Simulation summary

Formula, Space group, Case, Method, Remark, Result
CsTmZnSe₃, No. 63, "F_{Se} defect, 8f site at (0, 0.38, 0.56)", r2SCAN+rVV10 with HSE06 band edges, -, full width at half maximum of the emission band at 300 K for hole capture at charge -1 0.52 eV
Mg₂NbN₃, No. 15, "V_{N} defect, 8f site at (0.16, 0.43, 0.07)", DFT-HSE06, further charges may be stable, ε(2+/3+) − E_v 0.40 eV; E_c − ε(2+/3+) 1.90 eV; ε(1+/2+) − E_v 0.90 eV; E_c − ε(1+/2+) 1.41 eV
CsSbF₄, No. 55, "Sb_{Cs} defect, on the 4g position, fractional coordinates 0.09, 0.12, 0", r2SCAN with HSE06 band edges, "From another starting structure this defect rearranged the whole cell, so a lower form exists, its energies are upper limits, and its levels may be wrong", ε(2+/3+) − E_v 0.51 eV; E_c − ε(2+/3+) 5.33 eV; ε(4-/1-) − E_v 3.93 eV; E_c − ε(4-/1-) 1.91 eV
InₓDy₁₋ₓTaO₄ (x = 0.75), No. 13, disordered solid solution, DFT-HSE06, 4f levels left out, "E_g to the CB edge at the BZ-boundary k-point (0, 0.5, 0) 5.57 eV; energy of the lowest conduction band near the k-point (0.27, 0.5, −0.36) above the valence-band top 5.67 eV; bandgap to the zone-center conduction band edge 5.69 eV"
Ru2SeS3, P21, "(001) surface, ending in SeS over 2 Ru", DFT-r2SCAN, -, theoretical energy gap at the surface 0.57 eV
Y₂SiO₄S(010) slab, No. 57, "Y-terminated, with 2 O beneath, from the bulk band edges", DFT-HSE06, -, CBM depth below vacuum 1.16 eV
Ca₂Pd₅Cu₂In, No. 127, W at infinite dilution, DFT-r2SCAN, it replaces In; with a chemical potential of -0.93 eV for the replaced atom, ΔH_sol (elemental solute reference) 2.80 eV
W₂CoB₂(112) slab, No. 71, "B-terminated, with W beneath", DFT-r2SCAN, -, scalar surface stress ½ Tr f (positive if tensile) 4.9 N/m
K2Mg(CO3)2·4H2O, P21/c, "(10-2) surface, ending in H over K", r2SCAN+rVV10, -, surface energy σ 0.39 J/m^2
Sr₃WN₄, No. 31, "W_{Sr} defect, 4b site (0.24, 0.33, 0.5), under growth conditions most favorable to the defect", r2SCAN with HSE06 band edges, -, energy of defect formation with the Fermi level at the gap centre 4.63 eV
ZnMoN₂(101̄1) slab, No. 186, "N-terminated, with N and ZnN beneath", DFT-r2SCAN, -, vacuum work function 5.14 eV
Hf₂(CN₂)N₂, No. 164, "Zr_{Hf} defect, host decomposition products as atomic reservoirs", r2SCAN with HSE06 band edges, further charges may be stable, energy of defect formation with the Fermi level at the gap centre 0.11 eV